Simulation summary

Ga3AlB3N7 [R3m, #160] (12 GPa) was studied in DFT (LDA), where its computed energy band gap equals 2.7 eV.